Calculated properties

Tl2ZrBr6 (C2/m), (001) surface, 12.2 Å film by DFT (PBEsol) => calculated band gap E$_g$ 2.5 eV
(100) LiCl$_2$ surface (P-1, triclinic), 10.5 Å thick film by BLYP+D3 => ionisation energy 6.8 eV
Sc3RuGa3Ge2 (P31m), neutral Ga-on-Ge antisite, 54-atom cell by HISS => near-Fermi-level density of states (DOS, window half-width ≈ 0.4 eV) 0.177 states/eV per atom
Ca$_2$Ir$_4$Ga$_3$Sn (P-4m2, tetragonal), neutral gallium monovacancy (5-fold site), 30-atom supercell, elemental reference states by HSE06 hybrid DFT (remark: doubtful: it includes the strain energy of another functional's geometry) => ΔE$_f$ 3.6 eV
Ca3HfTi2Ir3Ga3 (Imm2) by r2SCAN meta-GGA => V/N 17 Å^3/atom
(100) GaAs surface (P4$_2$/mnm, tetragonal), 17.3 Å thick film by SCAN+rVV10 => electron affinity (EA) 4.2 eV; vs observed: GaAs (F-43m): electron affinity = 4 eV (single crystal, (100) face, photoemission yield spectroscopy)
Ag$_5$Zn$_2$Ga$_4$ (P-1, triclinic), neutral silver monovacancy (site 2 of 3), 33-atom supercell, elemental reference states by SOGGA (remark: doubtful: it includes the strain energy of another functional's geometry) => ΔE$_f$ 0.9 eV
tetragonal BaWO$_4$, substitutional iridium on the tungsten site, 1 out of 4 by mBEEF => total spin magnetic moment of the cell 1 μ_B, largest atomic spin magnetic moment 0.419 μ_B